Task: estimate the r2SCAN+rVV10 result for the band of the O-H stretch of OH bonded to Hf (one mode per cell) at the reacting site before the step O-H* + MoF6 → O-MoF5* + HF on hydroxylated monoclinic HfO₂(-111) slab carrying 2.3 bridging and 2.3 terminal OH groups per square nanometer (cell area 1.3 nm²) (remark: not checked against measurements; other bonds also changed, which the equation doesn't show).
Answer: infrared intensity per cell for polarization perpendicular to the surface 13 km/mol

Task: estimate the HSE06 on r2SCAN geometries result for an O atom (bonded to 3 Ga; 2.69 Å from the defect) at an O vacancy (charge +2; the missing O was bonded to 2 Ga and 1 Zn; nearest metals Zn at 2.1 Å, Ga at 2.4 Å, Ga at 2.6 Å, Ga at 2.9 Å and Ga at 3.2 Å) in Ga-Zn-O in the amorphous phase (Ga:Zn at. ratio 5:1) (remark: such values missed their lab check; a learned potential made the glass).
Answer: C_Q (e²qQ/h) of ¹⁷O 6.79 MHz

Q: What does detailed balance with unit sticking on RPBE//rev-vdW-DF2 give for CHCOH adsorbed on Rh(100) (remark: the same calculation in rev-vdW-DF2 missed its lab check on binding energies)?
A: The log10(k_des/s⁻¹) at 200 °C is -14.1, the log10(k_des/s⁻¹) at 300 °C is -8.5 and the log10(k_des/s⁻¹) at 400 °C is -4.6.

Task: estimate the ωB97M-V/C-PCM//B3LYP-D4 result for water attack on cluster-modeled AlP (Al(OH)₂(H₂O)-PH₂) with Al-P bond rupture in aqueous solution (3 extra explicit H2O, pure water, hydrolysis reaction) (remark: this method missed its lab check; the change with temperature is unreliable; the metal has fewer neighbors than in many solids, so may react far more easily than its film; the metal may hold too few waters; ωB97M-V's barriers on metals are below measured ones).
Answer: log10 of the Eyring rate constant per bond (s⁻¹) in pure water at 80 °C 4.5 and log10 of the Eyring rate constant per bond (s⁻¹) in pure water at 160 °C 6.0

Q: What does r2SCAN+rVV10 give for an unsupported 6-cation-layer (100) slab cleaved from ferroelectric o-ZrO₂ (Pca21) (polar axis c, 1×2 cell, bare, doped with 1 N for O and 1 F for O per 51 Å² cell, dopants in the second cation layer) (remark: this method missed its lab check; the doped film is only metastable; the doped film is only metastable with the dopants in the middle)?
A: The ΔE_seg referenced to the centre of the slab (negative favours segregation) is -0.112 eV per N.

Task: estimate the r2SCAN+rVV10 result for the etch step (*O)3Si(OH) + HF(g) + NH3(g) → (*O)2SiF(OH) + *OH + NH3(g) (HF breaking the Si-O back bond, with NH3 as the proton's relay) on hydroxylated low-cristobalite SiO₂(101) with 4.9 non-geminal silanols per nm² (1.63 nm² surface cell) (remark: not checked against measurements; a proton is already shared or passed in the adsorbed state; other bonds change too).
Answer: combined adsorption energy of the two reactant molecules before reaction (negative = exothermic) -1.86 eV

Task: estimate the PBE0-D3(BJ)//ωB97X-D3(BJ) result for the exit-channel complex of the gas-phase TaH₃(CH₃O)₂ + SiH₄ → TaH₄(CH₃O) + SiH₃OCH₃ ligand exchange (singlet spin state) (remark: not checked against measurements).
Answer: enthalpy change from the free reactants at 298 K 37.1 kJ/mol

Q: What does harmonic transition-state theory on rev-vdW-DF2 give for the reaction SiH4* → SiH3* + H* on Si-terminated IrSi(011) (axes b < a < c) precovered with 4.4 PF3 per nm² (1.57 nm² cell) (remark: this method missed its lab check on clean surfaces' barriers; an adsorbed state may be short-lived; the saddle is mainly another motion than the bond's breaking)?
A: The log10 of the reverse rate coefficient in s⁻¹ per surface site at 300 °C, for unit coverages of the reacting species is 6.5.

Task: estimate the r2SCAN ΔSCF on r2SCAN+rVV10 geometries result for a C atom (in a molecule with no bond to the surface; bonded to 3 H and Ga; C-Ga 1.92 Å) of intact adsorbed GaMe3 on bare β-Si₃N₄ (10-10) surface (coverage = 0.76/nm2) (remark: not checked against measurements; partly dissociated, with a bond stretched by over 18%; at best metastable, as a reacted form is lower; less sure, as electrons probably drifted into a level that the hole pulls down; a charge-transfer final state, so the main line may lie higher).
Answer: ΔBE(C 1s) vs. C bonded to 3 H and Ga in GaMe3(g) 2.15 eV and relaxation part of the C 1s core-level binding-energy shift relative to C with 3 H and Ga neighbors in isolated gas-phase GaMe3 -1.41 eV

Q: What does RPBE give for N solute at the fcc Ir Σ3 (112)[1-10] STGB (solute coverage of 1.38 nm⁻²) (remark: the same calculation in r2SCAN missed its lab check)?
A: The minimum segregation energy over all sites, relative to the most stable bulk Ir site (negative if bound) is -0.59 eV.

Q: What does DFT-r2SCAN give for an O atom (bonded to 1 In and 2 Ga; 3.16 Å from the defect) at an O vacancy (charge +2; the missing O was bonded to 1 In and 2 Ga; nearest metals Ga at 2.4 Å, In at 2.5 Å, Ga at 2.5 Å, In at 3.1 Å and Ga at 3.6 Å) in amorphous In-Ga oxide (In:Ga = 1:2) (remark: such values missed their lab check; a learned potential made the glass; includes a lasting rearrangement of the glass)?
A: The C_Q (e²qQ/h) of ¹⁷O is 5.93 MHz and the EFG asymmetry parameter η is 0.16.

Q: What does rev-vdW-DF2//r2SCAN+rVV10 give for the reaction AlCl3 → AlCl2* + Cl* (dissociative adsorption) on bare Si(100), with buckled dimers (p(2×2)) (1.18 nm² cell) (remark: not checked against measurements)?
A: The ΔE_ads of the pre-reaction complex (negative when bound) is -2.07 eV, the reaction energy ΔEr with respect to the isolated reactants is -1.94 eV and the E_product − E_separated reactants at the lowest-energy site found is -2.15 eV.